Simulation summary

* hydroxylated α-Al2O3(0001), with 15.3 bridging OH per nm², band of the symmetric C-H stretch of CH3 bonded to Si (3 modes per cell) at the reacting site after the step O-H* + SiMe3Cl → O-SiMe3* + HCl, 1.4 nm² cell: r2SCAN+rVV10 (remark: not checked against measurements; the product may have lower forms) out-of-plane IR intensity per cell 8.9 km/mol
* hydroxylated (101) face of α-cristobalite SiO2 with 4.9 OH nm⁻² present as single silanols, band of the bend of OH bonded to Si (the lower in wavenumber of 2 such; one mode per cell) at the reacting site before the step O-H* + SiPh(OMe)3 → O-SiPh(OMe)2* + MeOH, 1.6 nm² cell: r2SCAN+rVV10 (remark: not checked against measurements) out-of-plane IR intensity per cell 15 km/mol